Simulation summary

Q: What does DFT-PBE give for YBiBr6 [R3]?
A: The cell volume per atom is 42.4 Å3/atom.

Task: estimate the r2SCAN+D4 result for LiAlAsCl7 [P6_3mc].
Answer: calculated density 2.04 g cm⁻³ and energy above the convex hull of competing phases 70 meV per atom

Task: estimate the DFT-PBE result for Sr4PtBi2 [I-42d].
Answer: magnetization M 0.00 μ_B/atom

Task: estimate the DFT-r2SCAN result for Ba2Cu2US5 [C2/m].
Answer: cell volume per atom 23.5 Å3/atom